ordered CaAl₀.₅In₁.₅O₄ (space group Pm)
functional: MACE-MPA-0 (machine-learned potential)
remark: doubtful: the cell and its end members may not have kept one structure
energy of mixing ΔE_mix (reference states: CaAl₂O₄ and CaIn₂O₄, both in space group P21/m): 38.83 meV/atom